Calculated properties

WTiO₄ (Cmmm), +2.4% uniaxial strain along [100] by PBE -> cell volume per atom 11 A^3/atom
wurtzite AlN (P63mc) by RPBE+D4 -> calculated VBM–CBM gap 4.4 eV [measured: band gap = 6.2 eV (wurtzite, 300 K, direct)]